First-principles data

formula  system  theory  remark  largest kinetic energy acquired by a recoiling F atom of the target [eV]
fluorinated (-111) facet of m-HfO2 carrying 18.3 F per nm²  one impact of a neutral 75 eV Ar atom, incident along the normal, aimed at a point 0.1 Å from the middle of the widest gap between the top atoms, on a line that passes 1.73 Å from F 1.0 Å above the top and 1.85 Å from F 0.3 Å above the top, slab at 0 K  r2SCAN molecular dynamics  one trajectory, not a mean  15.70